DFT results

Crystal & Symmetry & Method & Remark & Magnetization M [μB/atom] \\
\hline
SrMo5O8 & P21/c & HSE06 & - & 0.00 \\
BaCuO2 & P4/mmm & r2SCAN+U & - & 0.00 \\
indium tungsten oxide In3WO7 & Cmcm & HSE06 & the magnetic order is undecided & 0.00 \\
barium gold nitride Ba8AuN4 & R-3m & r2SCAN+rVV10 & - & 0.00 \\
Ti3PdAl4 & P4/mmm & r²SCAN & - & 0.00 \\
HfTa3Ga2 intermetallic & Fmm2 & r²SCAN & - & 0.00 \\
iron nickel arsenide FeNiAs4 & P21/c & r²SCAN & - & 0.00 \\
Mg5Pd2Ga5 & C2/m & r²SCAN & - & 0.00 \\
tetragonal ZrOS & - & r²SCAN & - & 0.00 \\
ZnIn2GeP4 & I-42m & r2SCAN+rVV10 & - & 0.00 \\
RuTeSe & P213 & r²SCAN & - & 0.00 \\
manganese indium fluoride MnIn2F6 & Imma & r2SCANh & - & 0.00 \\
LaAl intermetallic & Cmcm & r²SCAN & - & 0.00 \\
SrCaCd2O4 & R-3m & r²SCAN & - & 0.00 \\
sodium zinc tin oxide Na2ZnSnO4 & Pc & r2SCAN+rVV10 & - & 0.00 \\
titanium gallium antimonide Ti2GaSb3 & P-4m2 & r²SCAN & - & 0.00 \\
CaY4Ge3O13 & P63 & r²SCAN & - & 0.00 \\
SiTeS & Ima2 & HSE06+D3 & - & 0.00 \\
lanthanum scandium gallium oxide La2Sc2Ga2O & I4/mmm & r²SCAN & - & 0.00 \\
niobium beryllium carbide Nb4BeC2 & Cmcm & r²SCAN & - & 0.00 \\
Dy3Cd8 intermetallic & R-3m & r2SCAN+rVV10 & 4f moments left out & 0.00 \\
GeV2O7 & Pa-3 & r²SCAN & - & 0.00 \\
magnesium scandium sulfide MgSc4S7 & Cm & r2SCAN+rVV10 & - & 0.00 \\
scandium nickel silicide ScNi2Si3 & I4/mmm & r²SCAN & the magnetic order is undecided & 0.06 \\